DFT results

Calculations on trigonal In1 Pt1 S4 (space group P3̄) with r2SCAN+rVV10 yield a volume of 23 Å³/atom.
Calculations on InNbO3 (space group R-3) with r²SCAN yield a volume of 18 Å³/atom.
Calculations on trigonal Al1 Ga1 In1 Mn1 O6 (space group P3m1) with r²SCAN yield a volume of 11 Å³/atom.
Calculations on Fe3GaAl2 (space group C2/m) with r²SCAN yield a volume of 13 Å³/atom.
Calculations on MgZrTe3 (space group Pc) with r2SCAN+rVV10 yield a volume of 33 Å³/atom.
With r2SCAN+rVV10, we obtain for triclinic Ge1 Te4 Y2 (space group P1) a volume of 33 Å³/atom.
Calculations on MgAl2SiO6 (space group C2) with r²SCAN yield a volume of 10 Å³/atom.
With r²SCAN, we obtain for cubic Cd1 In1 La2 (space group Fm3̄m) a volume of 31 Å³/atom.
Calculations on orthorhombic Co1 Mn1 Na1 Rb1 Se3 (space group Pccn) with r²SCAN yield a volume of 26 Å³/atom.
With r²SCAN, we obtain for Li4CoFeS4 (space group P-42m) a volume of 17 Å³/atom.
Calculations on HgWI6 (space group P-1) with HSE06+D3 yield a volume of 34 Å³/atom.
Calculations on tetragonal N1 Ni1 Ti5 (space group P4/nmm) with r²SCAN yield a volume of 14 Å³/atom.